Within LAK on r2SCAN geometries, heavily thallium-doped 3C-SiC (F-43m, doping concentration 1.5×10²¹ cm⁻³, 3.12% C-site substitution) (periodically repeated neutral dopants, lattice constants fixed at the undoped r2SCAN values, no SOC) (remark: not checked against measurements; one dopant per cell can't show mixed charge states) is found to have a number of free carriers per dopant in the host's bands of 0.00.

Within DFT-r2SCAN, InGaZnO4 (space group R3m) with 6.25% Y substitution on the In sublattice (7.7×10²⁰ cm⁻³) (Ga and Zn ordered into separate layers, periodic impurities in the neutral charge state, lattice vectors from r2SCAN before doping, SOC off) (remark: not checked against measurements) is found to have a number of free carriers per dopant in the host's bands of 0.00.

Within LAK on r2SCAN geometries, O-doped SiGe (F-43m, 6.25% of Ge sites substituted, 1.5×10²¹ cm⁻³) (ordered alloy, periodic array of neutral dopants, at the undoped r2SCAN lattice, site symmetry mm2, no spin-orbit coupling) (remark: not checked against measurements; the host is distorted throughout the cell; one dopant per cell can't show mixed charge states) is found to have a number of free carriers per dopant in the host's bands of 0.00.

Within DFT-r2SCAN, SiGe (F-43m) with O on 1.56% of the Si sites (3.7×10²⁰ cm⁻³) (ordered alloy, periodic array of neutral dopants, at the undoped r2SCAN lattice, site symmetry 3m, no spin-orbit coupling) (remark: not checked against measurements; another form is close in energy, and other methods may prefer it; one dopant per cell can't show mixed charge states) is found to have a number of free carriers per dopant in the host's bands of 0.00.

Within DFT-r2SCAN, α-Ga2O3 (R-3c) with Sb/(Sb+Ga) = 6.25% (2.6×10²¹ cm⁻³) (periodically repeated neutral dopants, lattice constants fixed at the undoped r2SCAN values, no SOC) (remark: not checked against measurements; one dopant per cell can't show mixed charge states) is found to have a number of free carriers per dopant in the host's bands of 0.00.

Within TASK on r2SCAN geometries, GaAs (F-43m) with Hf on 6.25% of the Ga sites (1.4×10²¹ cm⁻³) (periodic array of neutral dopants, at the undoped r2SCAN lattice, no spin-orbit coupling) (remark: not checked against measurements; one dopant per cell can't show mixed charge states) is found to have a number of free carriers per dopant in the host's bands of 0.00.

Within TASK on r2SCAN geometries, MgZnO2, Pmc2₁ phase, with 12.5% of Zn replaced by Ge (2.6 × 10^21 cm^-3) (ordered-alloy crystal, periodically repeated neutral dopant, fixed undoped r2SCAN cell, mirror-only (m) site, no spin–orbit coupling) (remark: not checked against measurements; the host is distorted throughout the cell; another form is close in energy, and other methods may prefer it; one dopant per cell can't show mixed charge states) is found to have a number of free carriers per dopant in the host's bands of 0.00.

MgZnO2, Pmc2₁ phase, with 6.25% of Zn replaced by Ge (1.3 × 10^21 cm^-3) (ordered-alloy crystal, periodically repeated neutral dopant, fixed undoped r2SCAN cell, mirror-only (m) site, no spin–orbit coupling) was studied in TASK on r2SCAN geometries (remark: not checked against measurements; another form is close in energy, and other methods may prefer it; one dopant per cell can't show mixed charge states), where its number of free carriers per dopant in the host's bands equals 0.00.

Within TASK on r2SCAN geometries, rutile GeO2 (P42/mnm) doped with Si on 6.25% of the Ge sites (2.2×10²¹ cm⁻³) (periodically repeated neutral dopants, lattice constants fixed at the undoped r2SCAN values, no SOC) (remark: not checked against measurements) is found to have a number of free carriers per dopant in the host's bands of 0.00.

Si3Ge (P-4m2) with N on 0.521% of the Si sites (1.9×10²⁰ cm⁻³) (ordered alloy, periodic array of neutral dopants, site beside 4 Si, at the undoped r2SCAN lattice, site symmetry m, no spin-orbit coupling) was studied in DFT-r2SCAN (remark: not checked against measurements; one dopant per cell can't show mixed charge states), where its number of free carriers per dopant in the host's bands equals 0.00.

ruthenium-doped 2H-WS2 (P63/mmc) at a doping level of 7.7×10²⁰ atoms/cm³ (4.17% W-site substitution) (3D bulk layered phase, charge-neutral ordered dopants, undoped r2SCAN+rVV10 cell, mm2 dopant site, no spin-orbit) was studied in TASK on r2SCAN+rVV10 geometries (remark: not checked against measurements; another form is close in energy, and other methods may prefer it; one dopant per cell can't show mixed charge states), where its number of free carriers per dopant in the host's bands equals 0.00.

Within TASK on r2SCAN geometries, GaN (P63mc) with Y on 2.78% of the Ga sites (1.2×10²¹ cm⁻³) (periodic array of neutral dopants, at the undoped r2SCAN lattice, no spin-orbit coupling) (remark: not checked against measurements) is found to have a number of free carriers per dopant in the host's bands of 0.00.

heavily bismuth-doped AlN (P63mc, 2.78% of the nitrogen replaced, 1.3×10²¹ dopant atoms/cm³) (periodically repeated neutral dopants, lattice constants fixed at the undoped r2SCAN values, no SOC) was studied in TASK on r2SCAN geometries (remark: not checked against measurements), where its number of free carriers per dopant in the host's bands equals 0.00.

Within LAK on r2SCAN geometries, Y-doped In2O3 (Ia-3, 4.8×10²⁰ cm⁻³, 1.56% of In sites substituted) (neutral dopant in a periodic supercell, site coordinated by 6 O, undoped r2SCAN lattice parameters, site symmetry 2, without SOC) (remark: not checked against measurements; another form is close in energy, and other methods may prefer it) is found to have a number of free carriers per dopant in the host's bands of 0.00.

V-substituted InGaZnO4 (R3m, 11.1% of the Ga sublattice, 1.4×10²¹ cm⁻³) (non-SOC calculation, crystal with distinct Ga and Zn layers, ordered array of charge-neutral dopants, local symmetry Cs, undoped lattice constants from r2SCAN) was studied in HSE06 on r2SCAN geometries (remark: not checked against measurements; another form is close in energy, and other methods may prefer it; one dopant per cell can't show mixed charge states), where its number of free carriers per dopant in the host's bands equals 0.00.

Within TASK on r2SCAN geometries, AlSb (F-43m) with O on 6.25% of the Sb sites (1.1×10²¹ cm⁻³) (periodic array of neutral dopants, at the undoped r2SCAN+rVV10 lattice, site symmetry 3m, no spin-orbit coupling) (remark: not checked against measurements; one dopant per cell can't show mixed charge states) is found to have a number of free carriers per dopant in the host's bands of 0.00.

Within TASK on r2SCAN geometries, InP (F-43m) with B on 1.56% of the In sites (3.1×10²⁰ cm⁻³) (periodic array of neutral dopants, at the undoped r2SCAN+rVV10 lattice, no spin-orbit coupling) (remark: not checked against measurements) is found to have a number of free carriers per dopant in the host's bands of 0.00.

Within HSE06 on r2SCAN geometries, GaAs (F-43m) with B replacing 3.12% of the Ga atoms (6.9×10²⁰ cm⁻³) (periodically repeated neutral dopants, lattice constants fixed at the undoped r2SCAN values, no SOC) (remark: not checked against measurements) is found to have a number of free carriers per dopant in the host's bands of 0.00, a calculated band gap of the undoped host of 1.304 eV and a calculated gap between the doped cell's filled and empty bands (at the sampled k-points) of 1.196 eV.

Within LAK on r2SCAN geometries, MgZnO2, Pmc2₁ phase, with 12.5% of Mg replaced by Ge (2.6 × 10^21 cm^-3) (ordered-alloy model without spin-orbit coupling, periodic arrangement of neutral dopant atoms, undoped bulk r2SCAN cell dimensions) (remark: not checked against measurements; the host is distorted throughout the cell; one dopant per cell can't show mixed charge states) is found to have a number of free carriers per dopant in the host's bands of 0.00.

Within TASK on r2SCAN+rVV10 geometries, 2H-WS2 (P63/mmc) with Se on 1% of the S sites (3.7×10²⁰ cm⁻³) (bulk layered crystal, periodic array of neutral dopants, at the undoped r2SCAN+rVV10 lattice, no spin-orbit coupling) (remark: not checked against measurements) is found to have a number of free carriers per dopant in the host's bands of 0.00.

InGaZnO4 (R3m) with La on 11.1% of the In sites (1.4×10²¹ cm⁻³) (crystal with Ga and Zn in separate layers, periodic array of neutral dopants, at the undoped r2SCAN lattice, no spin-orbit coupling) was studied in HSE06 on r2SCAN geometries (remark: not checked against measurements), where its number of free carriers per dopant in the host's bands equals 0.00, its calculated band gap of the undoped host equals 2.995 eV and its calculated gap between the doped cell's filled and empty bands (at the sampled k-points) equals 3.152 eV.

Within r2SCAN on r2SCAN+rVV10 geometries, osmium-doped 2H-MoSe2 (P63/mmc) at a doping level of 6.7×10²⁰ atoms/cm³ (4.17% Mo-site substitution) (3D bulk layered phase, charge-neutral ordered dopants, undoped r2SCAN+rVV10 cell, mm2 dopant site, no spin-orbit) (remark: not checked against measurements; another form is close in energy, and other methods may prefer it; one dopant per cell can't show mixed charge states) is found to have a number of free carriers per dopant in the host's bands of 0.00.

Within r2SCAN on r2SCAN+rVV10 geometries, 2H-WS2 (P63/mmc) with Se on 6.25% of the S sites (2.3×10²¹ cm⁻³) (bulk layered crystal, periodic array of neutral dopants, at the undoped r2SCAN+rVV10 lattice, no spin-orbit coupling) (remark: not checked against measurements) is found to have a number of free carriers per dopant in the host's bands of 0.00.

Within TASK on r2SCAN+rVV10 geometries, molybdenum-doped 2H-WS2 (P63/mmc) at a doping level of 7.7×10²⁰ atoms/cm³ (4.17% W-site substitution) (layered bulk, neutral dopants in a periodic supercell, undoped r2SCAN+rVV10 lattice parameters, without SOC) (remark: not checked against measurements) is found to have a number of free carriers per dopant in the host's bands of 0.00.

Within LAK on r2SCAN geometries, Si3Ge (P-4m2) doped with manganese to 7.5×10²⁰ cm⁻³ (6.25% of the germanium sites) (ordered-alloy model without spin-orbit coupling, periodic arrangement of neutral dopant atoms, undoped bulk r2SCAN cell dimensions) (remark: not checked against measurements; one dopant per cell can't show mixed charge states) is found to have a number of free carriers per dopant in the host's bands of 0.00.

P-substituted InGaZnO4 (R3m, 11.1% of the In sublattice, 1.4×10²¹ cm⁻³) (non-SOC calculation, crystal with distinct Ga and Zn layers, ordered array of charge-neutral dopants, local symmetry Cs, undoped lattice constants from r2SCAN) was studied in TASK on r2SCAN geometries (remark: not checked against measurements; another form is close in energy, and other methods may prefer it; one dopant per cell can't show mixed charge states), where its number of free carriers per dopant in the host's bands equals 0.00.

GaAs (F-43m) with Zr replacing 3.12% of the Ga atoms (6.9×10²⁰ cm⁻³) (periodically repeated neutral dopants, lattice constants fixed at the undoped r2SCAN values, no SOC) was studied in DFT-r2SCAN (remark: not checked against measurements; one dopant per cell can't show mixed charge states), where its number of free carriers per dopant in the host's bands equals 0.00.

2H-WSe2 (space group P63/mmc) doped with 2.0×10²¹ cm⁻³ titanium occupying 12.5% of the tungsten sites (layered bulk, neutral dopants in a periodic supercell, undoped r2SCAN+rVV10 lattice parameters, without SOC) was studied in HSE06 on r2SCAN+rVV10 geometries (remark: not checked against measurements; one dopant per cell can't show mixed charge states), where its number of free carriers per dopant in the host's bands equals 0.00.

lead-doped germanium (Fd-3m) with a substitutional dopant concentration of 3.4×10²⁰ cm⁻³ (0.781 at.%) (neutral dopants arranged periodically, fixed undoped r2SCAN cell, without spin-orbit interaction, Ec evaluated at L) was studied in DFT-r2SCAN (remark: not checked against measurements), where its number of free carriers per dopant in the host's bands equals 0.00.

InP (F-43m) with Ga replacing 3.12% of the In atoms (6.1×10²⁰ cm⁻³) (ordered neutral dopants, r2SCAN+rVV10 lattice parameters of the pristine host, spin-orbit coupling neglected) was studied in HSE06 on r2SCAN geometries (remark: not checked against measurements), where its number of free carriers per dopant in the host's bands equals 0.00, its calculated band gap of the undoped host equals 1.397 eV and its calculated gap between the doped cell's filled and empty bands (at the sampled k-points) equals 1.375 eV.

Within TASK on r2SCAN geometries, InAs (F-43m) with Al replacing 3.12% of the In atoms (5.6×10²⁰ cm⁻³) (ordered neutral dopants, r2SCAN+rVV10 lattice parameters of the pristine host, spin-orbit coupling neglected) (remark: not checked against measurements) is found to have a number of free carriers per dopant in the host's bands of 0.00.

Ge-doped InAlP2 (P4̅m2), 3.12% Ge_P, 6.8×10²⁰ cm⁻³ (ordered-alloy model without spin-orbit coupling, periodic arrangement of neutral dopant atoms, undoped bulk r2SCAN cell dimensions) was studied in TASK on r2SCAN geometries (remark: not checked against measurements; one dopant per cell can't show mixed charge states), where its number of free carriers per dopant in the host's bands equals 0.00.